First-principles data

Q: What does r2SCAN+rVV10 give for a surface Hf atom (bonded to 6 O, and to N of the adsorbate; 0.8 Å below the adsorbate-free surface's top heavy atom) beside intact adsorbed SiMe3(NMe2) on bare monoclinic HfO2(-111) (coverage 0.76 per nm²)?
A: The distance from Hf to its nearest bonded O neighbour is 1.99 Å, the longest Hf–O bond is 2.30 Å and the hafnium–nitrogen bond distance to the adsorbate is 2.51 Å.